crystal	space group	case	theory	remark	result
orthorhombic AgPtY(010) surface	Cmcm	t$_{film}$ = 4.8 Å	MACE-MPA-0 (machine-learned potential)	-	surface energy 1.33 J/m²
tetragonal PbPt$_5$Si	P4/mmm	substitutional bismuth impurity at the silicon site, 1/4 substitution	r2SCAN meta-GGA	-	substitution energy 3.63 eV
monoclinic ordered Li$_4$Zn$_{0.5}$Cd$_{0.5}$N$_2$	P2/m	-	r2SCAN meta-GGA	-	mean electron mass 0.59 electron masses
tetragonal NiPt$_2$Y$_3$	P4/mmm	substitutional copper impurity at the nickel site, 25% Cu doping	HISS	doubtful: the k-mesh, or the interpolation on it, may be too coarse	density of states within about 0.4 eV of the Fermi level 0.500 states/eV per atom
cubic C$_6$CoCs$_2$LiN$_6$	Fm$\bar{3}$m	neutral nitrogen antisite on the carbon site, supercell of 32 atoms	DFT-LDA	-	net spin moment of the cell 1 μB; largest spin moment on one atom 0.652 μB
rhombohedral Al$_3$As$_6$In$_4$P	R3m	neutral native indium interstitial, 42-atom cell, μ$_i$ = μ$_i$(pure element)	HSE06 hybrid DFT	doubtful: it includes the strain energy of another functional's geometry	defect formation energy 3.68 eV
rhombohedral Ag$_2$Br$_6$Mo	R$\bar{3}$	sheet, 2L	rVV10	-	work function 6.16 eV
Mg3PtAu2	P4/mmm	-	PET-MAD-S 1.6 (machine-learned potential)	-	shear modulus (Hill average) 24.13 GPa; Young's modulus (Hill average) 66.18 GPa; elastic constant C11 91.50 GPa; elastic constant C12 84.03 GPa; elastic constant C13 81.15 GPa; elastic constant C33 96.91 GPa
monoclinic Ge$_5$Si	C2	neutral germanium-site vacancy (site 2 of 6), 48-site supercell, μ_Si at the Si-rich limit	PET-OMat-S (machine-learned potential)	-	defect formation energy 2.43 eV
AgZn2Ga	P4/mmm	(110) surface, 4.8 Å film	HISS	doubtful: it includes the strain energy of another functional's geometry	surface energy 0.48 J/m²
tetragonal FeTi$_4$(101) surface	I4/m	t$_{film}$ = 11.0 Å	rev-vdW-DF2	doubtful: it includes the strain energy of another functional's geometry	surface energy 2.36 J/m²
LaCu4Si2	P2/m	-	DFT (PBEsol)	-	volume 15.3 Å³ per atom